When the band of the Si-O stretch of OH bonded to Mo and Si (mixed with the Si-O stretch of OH bonded to Si; one mode per cell) at the reacting site before the step O-H* + O-MoOCl3* → (O)2MoOCl2* + HCl (earlier: MoOCl4 binds at O-H and loses Cl as HCl) on a-SiO2 terminated by OH at an areal density of 4.1 nm⁻² (1.5 nm² cell) is calculated with PBEsol (remark: such values missed their lab check in r2SCAN+rVV10; one small patch, and a learned potential made the glass), the ω_harm is 879 1/cm.